Computed values

With r2SCAN+rVV10 with HSE06 band edges, we obtain for RuAl(110)/ML MoTe2 (remark: this method failed a lab check: a barrier's change between two contacts, against spectra) an electron barrier of 0.659 eV and a hole barrier of 0.717 eV.
With r2SCAN+rVV10 with HSE06 band edges, we obtain for Cu(100) on AlN(10-10), coincidence cell 2 (remark: this method failed a lab check: a barrier's change between two metals on one substrate) an electron barrier of 3.11 eV and a hole barrier of 2.54 eV.
Calculations on Ta(110) bonded to BaO-ended cubic perovskite-type BaZrO3(001) with r2SCAN+rVV10 with HSE06 band edges yield an electron barrier of 0.491 eV.
With r2SCAN+rVV10 with HSE06 band edges, we obtain for TiTe2(0001) on hexagonal MoTe2(0001) (remark: this method failed a lab check: a barrier's change between two metals on one substrate) an electron barrier of 0.806 eV and a hole barrier of 0.403 eV.
With r2SCAN with HSE06 band edges, we obtain for Bi on SiGe(110) an electron barrier of 0.737 eV and a hole barrier of 0.297 eV.
Calculations on Pt2Ge on GaP(001) with r2SCAN with HSE06 band edges (remark: this method failed a lab check: a barrier's change between two contacts on one III–V crystal; this method failed a lab check: a barrier's change between two nitrides or other such compounds on Si or Ge) yield an electron barrier of 1.44 eV and a hole barrier of 0.797 eV.
With r2SCAN+rVV10 with HSE06 band edges, we obtain for Pmmn Cu3Sn(001) on Fm-3m NaBr(100) (remark: this method failed a lab check: a barrier's change between two metals on one substrate) an electron barrier of 2.36 eV and a hole barrier of 2.98 eV.
With r2SCAN+rVV10 with HSE06 band edges, we obtain for Al(100) on LaOCl(001), coincidence cell 2 (remark: this method failed a lab check: a barrier's change between two metals on one substrate) an electron barrier of 1.71 eV and a hole barrier of 3.89 eV.
With r2SCAN+rVV10 with HSE06 band edges, we obtain for V(110) bonded to orthorhombic perovskite-type LaScO3(100) an electron barrier of 1.27 eV.
With r2SCAN+rVV10 with HSE06 band edges, we obtain for Pd(111) on In4Sn3O12(001) (remark: this method failed a lab check: a barrier's change between two metals on one substrate) an electron barrier of 0.302 eV and a hole barrier of 2.48 eV.
Calculations on YSi(111) on AlN(10-10) with r2SCAN+rVV10 with HSE06 band edges (remark: this method failed a lab check: a barrier's change between two metals on one substrate) yield an electron barrier of 2.54 eV and a hole barrier of 3.11 eV.
Calculations on W(110) bonded to ZrO2-ended cubic perovskite-type BaZrO3(001) with r2SCAN+rVV10 with HSE06 band edges yield an electron barrier of 1.02 eV.